crystal	case	method	remark	core-electron binding energy shift ΔCEBE of O 1s from the O mean in the defect-free film [eV]
amorphous InGaZnO4 (cooled at 3 K/ps)	O atom (neighbours Ga at 1.88 Å (which has 4 O), Ga at 2.00 Å (3 O), Zn at 2.08 Å (4 O), Zn at 2.30 Å (4 O); 2.47 Å from the defect) at an O vacancy (charge 0; the missing O was bonded to 2 Ga and 2 Zn; nearest metals Ga at 1.5 Å, Zn at 1.8 Å, Zn at 1.9 Å, Ga at 2.4 Å and Zn at 3.5 Å)	r2SCAN ΔSCF	not checked against measurements; a learned potential made the glass	0.28